Computed values

Crystal & Symmetry & Method & Electronic density of states N(EF) with SO coupling [per eV per atom] \\
\hline
AuSi & Cmcm & r2SCAN & 0.04 \\